Simulation summary

Compound & Symmetry & System & Method & Remark & Result \\
\hline
V3ScO9 (100) & P21/m & - & r2SCAN & - & E_vac − E_VBM 8.25 eV \\
IrLa5Se4 & I4/mmm & - & r2SCAN & - & calculated band gap 0.00 eV \\
Ga2Ca3N4 & C2/c & - & r2SCAN & - & ΔE_f -0.93 eV atom⁻¹ \\
Hf2InN & P63/mmc & - & Boltzmann equation in r2SCAN & without scattering by electrons; metallic, and in good metals electrons carry most of the heat; the lattice part leaves out scattering by electrons, so may be too high & κ_e at 300 K (Wiedemann–Franz, r2SCAN) 31.00 W m-1 K-1; anisotropy factor κ_lat(max)/κ_lat(min) at T = 300 K from the BTE with the r2SCAN meta-GGA 1.91; κ_lat along the lowest-conductivity axis (T = 300 K, BTE, r²SCAN) 11.31 W m-1 K-1; average lattice thermal conductivity at 300 K from the Boltzmann transport equation with r2SCAN 18.15 W m-1 K-1; mean phonon thermal conductivity κ_ph at 300 K and 20 nm grain size calculated with the r2SCAN functional 6.02 W m-1 K-1 \\
AlGaMgTe4 & I-4 & - & G0W0 from r2SCAN (with r2SCAN's spin-orbit coupling added) & - & calculated lowest direct G₀W₀ quasiparticle gap including SOC 2.73 eV; calculated G₀W₀+SOC gap difference E_g(direct) − E_g(fundamental) 0.27 eV \\
ZnHgMg2Se4 & I-42m & - & Boltzmann equation in r2SCAN+rVV10 & - & proportion of κ_L due to wave-like phonon tunnelling at 300 K (Boltzmann equation, r2SCAN) 4.18 %; ratio of the largest to the smallest principal lattice thermal conductivity at 300 K in r2SCAN with van der Waals interactions 1.22; κ_lat along the lowest-conductivity axis (T = 300 K, r2SCAN+rVV10) 2.04 W m-1 K-1; mean relative phonon linewidth at 300 K (dispersion-corrected r2SCAN) 2.1 %; average lattice thermal conductivity at 300 K from the Boltzmann transport equation with r2SCAN 2.34 W m-1 K-1 \\
Fe4Cu3SmO12 & Im-3 & - & r2SCAN & 4f moments left out & magnetization M 0.70 μ_B/atom \\
Cd2InBi5 & Cm & - & r2SCAN+rVV10 & - & ΔE_f 0.10 eV atom⁻¹ \\
Ag4SO4Te & P213 & - & an optimally tuned hybrid (PBE-based) & - & optimally tuned short-range exact-exchange fraction 22.7 %; spread of the Wannier function used for tuning 3.47 Å² \\
RhCd6O8 & Fm-3m & - & HSE06 & - & calculated direct band gap 1.18 eV \\
HfCaN2 & R-3m & temperature: 300, mass of: Ca, mass: 7.0 & Boltzmann equation in the hybrid HSE06, with Ca's mass set to 7 & - & proportion of lattice thermal conductivity due to interband phonon tunnelling at 300 K (Boltzmann transport, HSE06, modified mass for one element) 2.05 %; proportion of heat-carrying phonon scattering due to 4-phonon interactions at 300 K (Peierls-Boltzmann equation, HSE06 hybrid functional, one element assigned a different mass) 8.5 %; median mean free path for heat conduction at 300 K from the phonon Boltzmann equation with HSE06 and a modified mass for one element 36.6 nm; κ_L along a at 300 K (HSE06 BTE, one element's mass changed) 17.36 W m-1 K-1; κ_L along b at 300 K (BTE, HSE06, one element's mass modified) 17.36 W m-1 K-1; c-axis κ_L at 300 K (HSE06, phonon BTE, one element's mass modified) 11.30 W m-1 K-1 \\
AlReGe & I4mm & - & r2SCAN+rVV10 & - & a-axis lattice thermal conductivity at 300 K (r2SCAN, phonon BTE) 23.03 W m-1 K-1; lattice thermal conductivity along the b axis at 300 K (BTE, r2SCAN) 23.03 W m-1 K-1; κ_ph ∥ c (300 K, BTE, r2SCAN) 19.57 W m-1 K-1; r2SCAN BTE mean free path Λ_50 at 50% thermal conductivity accumulation at 300 K 60.7 nm; directionally averaged lattice thermal conductivity κ_l at 300 K for a monoisotopic composition (Peierls–Boltzmann equation, r2SCAN) 22.58 W m-1 K-1; relative weight of four-phonon processes in the scattering of heat-conducting phonons at 300 K (r2SCAN Boltzmann transport) 4.8 % \\
MgYbGe (001) & Pnma & - & r2SCAN & - & E_vac − E_F 3.79 eV \\
zinc-blende BeTe & - & - & G0W0 from r2SCAN, with spin-orbit coupling where it matters, averaged at 300 K, over all directions & - & ⟨m_h*⟩ (G₀W₀) 0.359 m₀ \\
Cu2MgIn2S5 & Cm & - & HSE06 & - & HSE06 birefringence at 248 nm 0.114; 248 nm refractive index calculated with the HSE06 hybrid functional 2.78 \\
ZrSi2 & Fddd & - & r2SCAN & - & square root of the Fermi-surface average of v_F² 7.93 10⁵ m/s; a-axis plasma frequency 5.56 eV; Drude plasma frequency for E ∥ b 5.87 eV; ħω_p,c 5.29 eV \\